Crystal, Space group, System, experiment, Theory, Remark, Result
ZnSnSbP, "Cc, #9", -, -, r²SCAN+rVV10, -, bulk modulus B0 61 GPa
MnSc₂S₄ (310) surface, "Fd3̄m, #227", -, -, DFT-r2SCAN, -, surface energy γ 0.76 J m-2
perovskite-type SmRh₃B, -, -, -, DFT-r2SCAN, -, bulk modulus B0 189 GPa
Zr₃N₂ (101̄0) surface, "R3̄c, #167", -, -, DFT-r2SCAN, -, surface energy γ 2.29 J m-2
RbNaSe₂O₇, "P1̄, #2", -, -, DFT-r2SCAN, -, clamped-ion permittivity ε∞ computed with the r2SCAN functional 2.51
ZnAlSbTe (112̄0) surface, "R3m, #160", -, -, r²SCAN+rVV10, -, ionization potential (IP) 5.18 eV
monoclinic FeAsO₄, -, -, -, r²SCAN+rVV10, -, bulk modulus B0 84 GPa
Ti₂Ni₃Si (101̄0) surface, "P6₃/mmc, #194", non-spin-polarized, -, DFT-PBEsol, -, workfunction 4.26 eV
ZrNbSn (001) surface, "I4/mmm, #139", -, -, DFT-r2SCAN, -, workfunction 3.59 eV
NiIn₁₈Mo₂O₃₆, "P1, #1", -, -, DFT-r2SCAN, -, heat of formation -1.73 eV/atom
Hf₁₅WO₃₂ (11̄1) surface, "P1, #1", -, -, DFT-r2SCAN, -, surface energy γ 1.71 J m-2
La2Ir2Be, C2/c, -, -, DFT-r2SCAN, -, mean atomic volume 20.9 A^3/atom
β-Ga₂O₃ (100) surface, -, slab: large, -, the study of adsorption in HSE06+D4 (starting from r²SCAN's structures), -, NH₃ adsorption energy (HSE06+D4) -0.89 eV
CuCd2AlTe4, I-42m, Te vacancy, -, "r²SCAN+rVV10, against HSE06's band edges", -, donor ionisation energy (EC − ED) 1.46 eV; acceptor ionization energy ΔEA from the valence band edge 1.25 eV; depth of the deepest CTL from the closest band edge 0.59 eV
Gd₂HfN₃, "P3̄m1, #164", -, -, DFT-r2SCAN, the magnetic order is undecided, net magnetic moment μ 0.00 μ_B/atom
Li₃Cu₁₃, "Amm2, #38", -, -, DFT-r2SCAN, -, net magnetic moment μ 0.00 μ_B/atom
MgZn₂Se₃, "Cc, #9", -, -, DFT-HSE06, -, calculated min. direct gap 2.84 eV
Ba₂TmBiO₆, "R3̄, #148", -, -, DFT-r2SCAN, -, mean atomic volume 15.5 A^3/atom
MgZnTeSe, "I2₁2₁2₁, #24", -, -, r²SCAN+rVV10, -, heat of formation -0.92 eV/atom
MAX-phase Ta₂GaC (0001) surface, -, -, -, DFT-r2SCAN, "on the Ta side of (0001), next to Ta", "Ea(N₂* dissociation, r2SCAN) 0.68 eV; adsorption energy ΔE_ads of N₂ dissociated into neighboring fragments, calculated with r2SCAN -5.31 eV"
YAgBi₂ (112) surface, "P4/nmm, #129", slab: large, -, DFT-r2SCAN, -, meta-GGA (r2SCAN) adsorption energy for *O -0.64 eV
KV₅Se₈ (201̄) surface, "Cm, #8", -, -, DFT-r2SCAN, -, meta-GGA (r2SCAN) adsorption energy for *H 0.59 eV
face-centered cubic Pt (331) surface, -, -, Pt (Fm-3m): mean surface energy = 2.28 J/m² (polycrystal), DFT-r2SCAN, -, surface energy γ 1.90 J m-2
Cd₂OS, "I4̄2d, #122", -, -, DFT-HSE06, -, calculated bandgap energy 1.34 eV
PbTi₃O₇, "P2₁/m, #11", -, -, DFT-r2SCAN, -, heat of formation -2.98 eV/atom
Mg₂CdSe₃, "Cc, #9", -, -, DFT-HSE06, -, calculated bandgap energy 2.83 eV
LuNi₅ (101̄0) surface, "P6/mmm, #191", -, -, DFT-r2SCAN, "on the LuNi side of (10−10), next to Lu and Ni", "adsorption energy ΔE_ads of H₂O dissociated into neighboring fragments, calculated with r2SCAN -3.12 eV"
Pd₈Te (411) surface, "I4/mmm, #139", -, -, DFT-r2SCAN, -, workfunction 4.89 eV
Ru₂IrB₂, "P4/mbm, #127", -, -, DFT-r2SCAN, -, mean atomic volume 10.6 A^3/atom
KSn2Br5, I4/mcm, -, -, r²SCAN+rVV10, -, volumetric mass density 4.56 g/cm³; decomposition energy (negative if stable) -15 meV/atom; cohesive energy per atom 3.05 eV/atom
AlTaO₄, "Pbcn, #60", -, -, DFT-r2SCAN, -, bulk modulus B0 262 GPa
stannite Cu₂CdSnS₄, "I4̄2m, #121", -, "density = 4.77 g/cm³ (tetragonal, calculated from X-ray cell)", r²SCAN+rVV10, -, volumetric mass density 4.83 g/cm³; cohesive energy per atom 3.70 eV/atom